Q: What does r2SCAN+rVV10 give for rubidium thallium thorium bromide (RbTlThBr6) (P-31c)?
A: The Th–Br nearest-neighbor distance is 2.84 Å, the Tl–Br nearest-neighbor distance is 3.30 Å and the Rb–Br nearest-neighbor distance is 3.41 Å.